- a-Si3N4 with 4.3 F/nm² and 4.3 NH/nm², C atom (bonded to 3 H and Al; one of 2 alike) of intact adsorbed AlMe2Cl, surface concentration Γ = 0.86 nm⁻²: HSE06 ΔSCF on r2SCAN+rVV10 geometries (remark: its lab check passed, but had no case like this; one small patch, and a learned potential made the glass; the surface is metastable, as it has a lower form) core-level C 1s binding energy (from the vacuum level of the adsorbate-free surface, calibrated to one measured line) 287.74 eV